Within r2SCAN, Cl at the [1-210](10-12) STGB in hcp Ru (tilt axis [1-210], boundary plane (10-12)) (substituting for Ru 1.2 Å from the boundary plane, one solute atom per 0.69 nm²) (remark: this method missed its lab check) is found to have a segregation energy from substitutional solution in bulk ruthenium (negative when the solute is bound) of -0.54 eV.

Within r2SCAN + Boltzmann transport with a constant mean free path, CoTa$_2$ in I4/mcm, No. 140 (r2SCAN structure) (remark: this method missed its lab check; the bands' parts of the mean Hall coefficient nearly cancel, so unequal scattering could change even its sign) is found to have a Hall carrier density at 295 K from the absolute value of the average Hall coefficient of 14.6 ×10²² cm⁻³ and a Hall-effect mobility at 295 K per nm of carrier mean free path of 0.345 cm²/Vs.